First-principles data

Calculations on FeCo2Ga4 (Cmmm) with r²SCAN yield a bulk modulus of 122 GPa.
Calculations on the cubic perovskite BaMoO3 (211) surface (Pm-3m) with r²SCAN yield a work function Φ of 3.30 eV.